Computed values

formula & symmetry & method & atomic volume [Å^3/atom] \\
\hline
Sc$_4$CuS$_2$ & R$\bar{3}$m & r2SCAN meta-GGA & 19.3 \\
Cu3VSe4 & P-43m & r2SCAN meta-GGA & 21.7 \\
Cu3InTe4 & P-4m2 & r2SCAN meta-GGA & 27.5 \\
HgCd3S4 & P-43m & r²SCAN+rVV10 & 25.1 \\